First-principles data

| Compound | Symmetry | System | Theory | Remark | Result |
|---|---|---|---|---|---|
| alpha-quartz SiO2 | P3221 | fluorine–hafnium complex (F_O–Hf_Si), N↑ − N↓ equivalent to 1 μB at q = 0 and 0 μB at q = -1, higher-lying local minimum at q = -1 | r²SCAN | it has rearranged away from the named sites; one charge is never the lowest (negative U) | configuration-coordinate difference ΔQ between the q = 0 and q = -1 equilibrium geometries 4.34 amu^½ Å; maximum ionic displacement between the 0 and -1 charge states 0.63 Å |
| monoclinic ZrO2 | - | zirconium interstitial (Zr_i), N↑ − N↓ equivalent to 0 μB at q = 0 and 1 μB at q = -1, higher-lying local minimum at q = 0 | DD-r²SCAN | - | configuration-coordinate difference ΔQ between the q = 0 and q = -1 equilibrium geometries 7.40 amu^½ Å; maximum ionic displacement between the 0 and -1 charge states 0.65 Å |
| diamond cubic Si | Fd-3m | Ge on Si's site next to Se on Si's site, net spin 1 μB at charge +1 and 0 μB at charge 0 | DD-r²SCAN | - | configuration-coordinate difference ΔQ between the q = +1 and q = 0 equilibrium geometries 0.37 amu^½ Å; maximum ionic displacement between the +1 and 0 charge states 0.02 Å |
| beta-Si3N4 | P63/m | hafnium–vacancy complex (Hf_Si–Vac_N), N site with Si coordination number 3 and average bond distance 1.74 Å, supercell moment 0 μB for charge -1, 1 μB for charge -2, metastable atomic arrangement for charge -1 | HISS | - | configuration-coordinate difference ΔQ between the q = -1 and q = -2 equilibrium geometries 1.48 amu^½ Å; maximum ionic displacement between the -1 and -2 charge states 0.08 Å |
| C | Fd-3m | Be on C's site next to a vacancy of C, net spin 1 μB at charge -1 and 2 μB at charge -2 | HISS | - | configuration-coordinate difference ΔQ between the q = -1 and q = -2 equilibrium geometries 0.83 amu^½ Å; maximum ionic displacement between the -1 and -2 charge states 0.26 Å |
| 4H-SiC | P63mc | aluminum–silicon complex (Al_Si–Si_C), on the quasi-cubic site of C and the quasi-cubic site of Si, net spin 1 μB at charge 0 and 0 μB at charge -1 | DD-r²SCAN | the pair isn't bound at some charges | configuration-coordinate difference ΔQ between the q = 0 and q = -1 equilibrium geometries 1.05 amu^½ Å; maximum ionic displacement between the 0 and -1 charge states 0.15 Å |
| α-Al2O3 | - | mercury incorporated on the aluminum sublattice (Hg_Al), M_tot = 2 μ_B at q = +1, M_tot = 1 μ_B at q = 0 | HSE | - | configuration-coordinate difference ΔQ between the q = +1 and q = 0 equilibrium geometries 2.07 amu^½ Å; maximum ionic displacement between the +1 and 0 charge states 0.12 Å |
| monoclinic HfO2 | - | lutetium–vacancy complex (Lu_Hf–Vac_O), O site with 3 Hf ligands, mean bond length 2.08 Å, net spin moment 1 μB when the charge is 0 and 0 μB when it is -1 | HISS | - | configuration-coordinate difference ΔQ between the q = 0 and q = -1 equilibrium geometries 3.05 amu^½ Å; maximum ionic displacement between the 0 and -1 charge states 0.14 Å |
| GaN | - | germanium–manganese complex (Ge_Ga–Mn_Ga), M_tot = 4 μ_B at q = +1, M_tot = 5 μ_B at q = 0 | DD-r²SCAN | - | configuration-coordinate difference ΔQ between the q = +1 and q = 0 equilibrium geometries 1.28 amu^½ Å; maximum ionic displacement between the +1 and 0 charge states 0.16 Å |
| GaAs | - | silicon–vacancy complex (Si_As–Vac_As), M_tot = 0 μ_B at q = 0, M_tot = 1 μ_B at q = -1 | DD-r²SCAN | one charge is never the lowest (negative U) | configuration-coordinate difference ΔQ between the q = 0 and q = -1 equilibrium geometries 5.32 amu^½ Å; maximum ionic displacement between the 0 and -1 charge states 0.58 Å |
| wurtzite AlN | P63mc | Pt on Al's site, net spin 1 μB at charge +2 and 2 μB at charge +1 | HSE | - | configuration-coordinate difference ΔQ between the q = +2 and q = +1 equilibrium geometries 1.40 amu^½ Å; maximum ionic displacement between the +2 and +1 charge states 0.12 Å |
| β-Ga2O3 | - | strontium incorporated on the gallium sublattice (Sr_Ga), Ga site with 6 O ligands, mean bond length 2.00 Å, net spin moment 1 μB when the charge is +2 and 2 μB when it is +1 | DD-r²SCAN | the same atoms are lower as another defect; the spin is unsure; may be a broken-symmetry spin state | configuration-coordinate difference ΔQ between the q = +2 and q = +1 equilibrium geometries 2.56 amu^½ Å; maximum ionic displacement between the +2 and +1 charge states 0.21 Å |
| zinc-blende CdTe | F-43m | interstitial H, net spin 1 μB at charge 0 and 0 μB at charge -1 | HSE | one charge is never the lowest (negative U) | configuration-coordinate difference ΔQ between the q = 0 and q = -1 equilibrium geometries 17.60 amu^½ Å; maximum ionic displacement between the 0 and -1 charge states 2.52 Å |
| MgO | - | nickel incorporated on the magnesium sublattice (Ni_Mg), M_tot = 0 μ_B at q = +2, M_tot = 1 μ_B at q = +1 | DD-r²SCAN | - | configuration-coordinate difference ΔQ between the q = +2 and q = +1 equilibrium geometries 1.64 amu^½ Å; maximum ionic displacement between the +2 and +1 charge states 0.23 Å |